DFT results

When Pd3V2S8 (P-3m1) is calculated with HSE06+D3(BJ), the volume is 21.2 Å³/atom.
We ran PBEsol on Li2PbMnCl6 (P-1) (spins 120° spiral) and found that its net magnetic moment is 0.00 μB/atom.
We ran r²SCAN on CrRu5Si4 (P4/mmm) (remark: not the ground state) and found that its net magnetic moment is 0.25 μB/atom.
When Ge2HfSiO8 (Pmmm) is calculated with PBEsol (remark: doubtful: two programs disagree under PBEsol), the computed smallest direct gap is 1.541 eV.